DFT results

formula & space group & theory & bulk modulus K [GPa] \\
\hline
Cs1 Li2 Rb1 Te2 & #99 & DFT (PBEsol) & 18 \\